Calculated properties

Within LAK on r2SCAN geometries, an In atom (bonded to 5 O; to 6 O without the defect; 3.34 Å from the defect) at interstitial H (charge +1; as a hydroxyl; nearest metals In at 2.6 Å, In at 2.6 Å, In at 2.6 Å, Ga at 2.7 Å and In at 2.8 Å) in amorphous mixed oxide of indium, gallium and zinc in the atomic proportions 3:1:1 (remark: such values missed their lab check, which had only other elements; a learned potential made the glass; includes a lasting rearrangement of the glass) is found to have a ¹¹⁵In nuclear quadrupole coupling constant (C_Q) of -322 MHz. Within r2SCAN, aluminum diffusing by the vacancy mechanism in hafnium monocarbide (HfC) (Fm-3m) (replacing carbon, with a carbon-site vacancy as its partner) (remark: not checked against measurements; activation energies built on it missed their lab check) is found to have a 3D migration barrier of 3.01 eV and a maximum saddle-point energy of the dopant-moving jumps, with the lowest dopant–vacancy pair as zero of 1.49 eV. Within transition-state theory on r2SCAN+rVV10, the reaction Si-O + H2 → Si-H + H-O of one molecule with one Si-O bond in amorphous ZrSiO4 (at one 1.61 Å bond picked for a low transition state, with the attacked Si bonded to 4 O, and the leaving O to 1 Si and 1 Zr at an angle of 126° to the bond) (remark: not checked against measurements; a learned potential made the glass; other bonds change too; may be several orders of magnitude too high; the search is unsure in glasses with a metal; rough, as the saddle's unstable mode wasn't resolved; the attacked bond doesn't fully break; no tunnelling or back reaction) is found to have a base-10 logarithm of the unimolecular rate constant in s⁻¹ for reaction of the pre-reactive complex at 25 °C of -13.2 and a log10 of the number of reactions per bond per second at 25 °C when equilibrated with the gas at 1 bar of -18.7. Within HSE06, magnesium-site vanadium in magnesia (MgO) (ground-state configuration in each charge state) (remark: the supercell may bias an open shell's anisotropy; not checked against measurements) is found to have a P_min (q = +2, EF at VBM), lowest principal value of the elastic dipole tensor Pij (P > 0 for expansion) of 1.2 eV, a second-largest principal value of the elastic dipole tensor Pij at q = +2 with the Fermi level at the valence band edge (positive sign for expansion) of 2.1 eV and a highest elastic dipole principal value for the defect with charge +2, Fermi level at the top of the valence band (expansion positive) of 2.1 eV. The Nb_Hf–F_i complex in monoclinic hafnia (P2_1/c) (charge +1, spin 1/2, about C1 symmetry, nucleus: Hf with 7 O at 2.06 to 2.27 Å and 1 F at 2.23 Å, 2.2 Å from the atom with the most spin) was studied in PBEsol on HSE06 geometries, where its ∫(ρ↑ − ρ↓) dV over the atom's Voronoi cell equals -0.001 electrons. Within PBEsol ΔSCF on r2SCAN+rVV10 geometries, a surface Al atom (bonded to 3 N and F; 1.8 Å below the adsorbate-free surface's top heavy atom) beside intact adsorbed WF6 on AlN(0001) slab with three F adatoms per four first-layer Al atoms (1.00 nm⁻² coverage) (remark: its lab check passed, but had no case like this; the slab has an unscreened polarization field; the slab's own field lowers the top's lines by roughly 0.55 eV against the substrate's; a bond of the surface opens) is found to have a binding energy offset of the aluminum 2p3/2 photoemission peak from the substrate's own peak of 0.84 eV. The Cl_O–La_Zr complex in baddeleyite (zirconium dioxide) (ground-state configuration in each charge state) was studied in r2SCAN (remark: not checked against measurements), where its defect relaxation volume for q = 0 equals 14.4 Å³, its slope of the defect formation energy versus biaxial strain in the (001) plane (tensile positive) for charge state 0 equals -447 meV/% and its dE_f/dε (uniaxial stress ∥ [100], tensile ε > 0, q = 0) equals -62 meV/%. Within r2SCAN+rVV10, initially bare diamond(100), with symmetric dimers (2×1), after adsorbing 7.9 HCl per nm² (A = 1.01 nm² per surface cell) (remark: from a provisional projection; r2SCAN+rVV10's magnetism here may be an artefact) is found to have a mean ICOHP of the intact C–C back bonds before modification, for surface C bonded to 1 Cl of the added atoms of -12.84 eV and a back-bond strength as mean ICOHP after modification, intact C–C bonds of surface C bonded to 1 added Cl of -10.10 eV. The reaction HfBr2* + F* + HBr(g) → HfBr3* + HF(g) at a top Hf atom (originally bonded to 6 F; already out on the surface, 6.3 Å from its lattice site) on F-covered monoclinic HfO2(-111), 18.3 F atoms/nm² (surface: rebuilt, cell area: 1.31 nm²) was studied in RPBE//r2SCAN+rVV10 (remark: not checked against measurements; the surface has many rebuilt forms, and lower ones may exist; the surface is metastable, as it has a lower form), where its reaction energy for uptake of the ligand equals 0.38 eV. wurtzite GaN with Ca on 16.7% of the cation sites and Si on 16.7% of the cation sites ((0001) film at 0% biaxial strain, one quasi-random Ga32Ca8Si8N48 cell) was studied in r2SCAN+rVV10, where its volume/cation equals 23.56 Å³, its c/a equals 1.610, its mean internal coordinate u equals 0.3803 and its half the trace of the in-plane stress tensor (tensile positive) equals 0.0 GPa. Within r2SCAN + Boltzmann transport, Co1 Ge2 Y1 (Cmcm) (remark: this method missed its lab check) is found to have an electrical resistivity due to phonon scattering at 673 K, current along a of 42.2 μΩ cm, a ρb(673 K), phonon-limited of 143 μΩ cm, a ρph along the c axis at 673 K of 34.0 μΩ cm and a ρph,avg at 673 K (average over directions) of 49.9 μΩ cm. A free-standing 0.71 nm thick (001) film of Os2Al3 (I4/mmm) (5 atomic layers, both faces Al-terminated and cut 1.26 Å above the next Os layer, 300 K, current along [010]) was studied in r2SCAN (remark: not checked against measurements), where its ballistic conductance normalised to width equals 4.60 G₀/nm, its specific ballistic conductance Gb/A equals 0.503 ×10¹⁵ S/m², its area-normalized ballistic conductance relative to bulk equals 0.942 and its (σ/τ)/(σ/τ)_bulk at equal constant τ equals 0.978. Within r2SCAN on HSE06 geometries, Ru on In's site in bixbyite In2O3 (Ia-3) (charge +1, spin 1, on the In site with 6 O at a mean 2.18 Å, about Ci symmetry) is found to have a net unpaired spin on all indium atoms combined of 0.05 electrons, a net unpaired spin on all oxygen atoms combined of 0.40 electrons and a net unpaired spin on all ruthenium atoms combined of 1.55 electrons. Within optB88-vdW//rev-vdW-DF2, SiIOH* → OH* + SiI* on Si-terminated Mo5Si3(110) (remark: not checked against measurements) is found to have a reaction energy for separately adsorbed reactants and products of 0.14 eV. the splitting of surface-bound Si3H8 into surface-bound SiH3SiH2SiH2 and H on the Ni/Si-terminated (111) face of NiSi already carrying 8.6 CO adsorbates per square nanometer (lateral cell area: 1.16 nm²) was studied in RPBE//rev-vdW-DF2 (remark: the surface itself rearranges; the layer rearranges into a higher form than its reference, and a lower one may exist; the saddle is mainly another motion than the bond's breaking; the reactant is unbound in this method, so this means little), where its activation energy (Ea) relative to the adsorbed reactant state equals 1.52 eV. Within LAK on r2SCAN geometries, an In atom (bonded to 6 O; 2.21 Å from the defect) at an O vacancy with one H 4.0 Å away (charge +1; as H on metal; the missing O was bonded to 1 In and 2 Zn; the metals nearest to the vacant site are Zn at 1.8 Å, In at 2.2 Å, Zn at 2.3 Å, In at 2.8 Å and Ga at 3.1 Å) in non-crystalline InGaZnO4 formed by cooling at 270 kelvin per picosecond (remark: such values missed their lab check, which had only other elements; a learned potential made the glass; includes a lasting rearrangement of the glass; the sign means little, as η is near 1) is found to have a ¹¹⁵In nuclear quadrupole coupling constant (C_Q) of -208 MHz.